AgGaGeS4 [I-4], at 300 K by r2SCAN -> frequency at 50% cumulative lattice thermal conductivity 30 cm⁻¹, frequency at 90% cumulative lattice thermal conductivity 92 cm⁻¹
MnLaN2 [Pmmn, orthorhombic], at T = 600 K by r2SCAN -> frequency at 50% cumulative lattice thermal conductivity 82 cm⁻¹, frequency at 90% cumulative lattice thermal conductivity 369 cm⁻¹
CrAlPtO6 [P42nm, tetragonal], at T = 600 K by r2SCAN -> frequency at 50% cumulative lattice thermal conductivity 86 cm⁻¹, frequency at 90% cumulative lattice thermal conductivity 173 cm⁻¹
BeCdS2 [I-42d, tetragonal], at T = 600 K by r2SCAN -> frequency at 50% cumulative lattice thermal conductivity 38 cm⁻¹, frequency at 90% cumulative lattice thermal conductivity 94 cm⁻¹
Sr4Hf3SnO12 [P-1], at 300 K by r2SCAN -> frequency at 50% cumulative lattice thermal conductivity 64 cm⁻¹, frequency at 90% cumulative lattice thermal conductivity 260 cm⁻¹
AuAgY2O4 [P-6m2, hexagonal], at T = 600 K by r2SCAN -> frequency at 50% cumulative lattice thermal conductivity 53 cm⁻¹, frequency at 90% cumulative lattice thermal conductivity 203 cm⁻¹
Gd4Al4O11 [Pm], at 300 K by r2SCAN -> frequency at 50% cumulative lattice thermal conductivity 61 cm⁻¹, frequency at 90% cumulative lattice thermal conductivity 294 cm⁻¹
BiSc2IrO8 [Cmmm], at 300 K by r2SCAN -> frequency at 50% cumulative lattice thermal conductivity 72 cm⁻¹, frequency at 90% cumulative lattice thermal conductivity 205 cm⁻¹
GaGeAsSe [P3m1, trigonal], at T = 300 K by r2SCAN+rVV10 -> frequency at 50% cumulative lattice thermal conductivity 54 cm⁻¹, frequency at 90% cumulative lattice thermal conductivity 110 cm⁻¹
InMnLa3S7 [P63, hexagonal], at T = 600 K by r2SCAN -> frequency at 50% cumulative lattice thermal conductivity 32 cm⁻¹, frequency at 90% cumulative lattice thermal conductivity 72 cm⁻¹
Nb3Sb2Te5 [I-43m, cubic], at T = 600 K by r2SCAN -> frequency at 50% cumulative lattice thermal conductivity 49 cm⁻¹, frequency at 90% cumulative lattice thermal conductivity 100 cm⁻¹
BaBiO2Cl [Cmcm], at 300 K by r2SCAN -> frequency at 50% cumulative lattice thermal conductivity 48 cm⁻¹, frequency at 90% cumulative lattice thermal conductivity 320 cm⁻¹